Task: estimate the DFT-PBEsol result for Au2AlFeO4 (space group #166).
Answer: magnetic moment 0.12 μB per atom

Task: estimate the DFT-r2SCAN result for CdAl4P4Te (space group #160).
Answer: volume 22.7 Å³ per atom

Q: What does rev-vdW-DF2 give for Nb2Re2S5Te3 (space group #156) (-2% biaxial strain in the (0001) plane)?
A: The density of states within about 0.4 eV of the Fermi level is 0.665 states/eV per atom, the energy relative to the unstrained cell is 7.367 meV/atom and the mean in-plane stress, positive in tension is -3.299 GPa.

Task: estimate the BEEF-vdW result for Mg2Al2S3Te2 (space group #164).
Answer: bulk modulus 23 GPa

Task: estimate the DFT-r2SCAN result for BaCd2P2 (space group #164) (-3% biaxial strain in the (11-20) plane).
Answer: volume 24.7 Å³ per atom

Q: What does DFT-r2SCAN give for TiWAlC (space group P-6m2) (-0.5% uniaxial strain along [1-100])?
A: The lattice constant a is 2.999 Å, the lattice constant c is 13.66 Å, the density is 8.425 g/cm³, the mean distance to the nearest neighbour is 2.276 Å, the shortest distance from W to its first shell of neighbours is 2.123 Å and the longest distance from W to its first shell of neighbours is 2.126 Å.

Q: What does PBEsol+DMFT give for ScTi2Cr3 (space group #123)?
A: The largest lasting moment of a d shell in the paramagnet is 2.616 μB and the largest instantaneous moment of a d shell is 3.094 μB.

Q: What does DFT-HSE06 give for Cd5Mg2Te7 (space group #160) (-1.6% uniaxial strain along [0001])?
A: The calculated smallest direct gap is 1.847 eV.

Task: estimate the DFT-r2SCAN result for In5Ga2N7 (space group #160).
Answer: calculated smallest direct gap 0.174 eV

Q: What does DFT-PBEsol give for ordered InAs0.4Sb0.6 (space group #160)?
A: The formation energy is -0.10 eV per atom.

Q: What does MGGAC give for PtAgCuAl (space group #47) (+0.75% shear strain between [010] and [100])?
A: The density of states within about 0.2 eV of the Fermi level is 0.350 states/eV per atom and the mean Fermi velocity is 7.582 10⁵ m/s.

Q: What does DFT-PBEsol give for Ag3PTe2S2 (space group #7)?
A: The hole mass (harmonic mean over directions) is 0.653 m_e.